Calculated properties

Task: estimate the PET-MAD-S 1.6 (machine-learned potential) result for CdMg3S4 in P-43m, No. 215.
Answer: formation energy -1.47 eV/atom

Task: estimate the DFT-PBEsol result for Al2Mo3Hf2Ta in C2, No. 5.
Answer: elastic Debye temperature 302.2 K

Task: estimate the DFT (r2SCAN) result for In4P3Sb in R3m.
Answer: lowest optical phonon at the zone centre (negative if imaginary) 33.23 cm⁻¹

Task: estimate the hybrid DFT (HSE06) result for Al2GaScN4 in P3m1, No. 156 (+1% uniaxial strain along [0001], other dimensions held).
Answer: theoretical smallest direct gap 4.258 eV

Task: estimate the DFT (r2SCAN) result for Al3Cd3Sb2AsSe3 in Cm, No. 8.
Answer: hole mass (harmonic mean over directions) 0.229 m_e, highest zone-centre vibration of the computed cell 342.6 cm⁻¹ and energy of mixing from CdAlAsSe and CdAlSbSe in the R3m structure -0.220 meV/atom

Q: What does hybrid DFT (HSE06) give for MgSc2Pd3 in P4/mmm (+1.2% uniaxial strain along [110])?
A: The energy relative to the unstrained cell is 1.319 meV/atom and the uniaxial stress, positive in tension is 1.614 GPa.

Q: What does hybrid DFT (HSE06) give for K2MoF5 in P4/mmm (remark: not the ground state; doubtful: two programs disagree under PBEsol)?
A: The volume is 19.6 Å³/atom.

Q: What does OFR2 give for WScF6 in Fm-3m, No. 225?
A: The density of states within about 0.2 eV of the Fermi level is 1.414 states/eV per atom.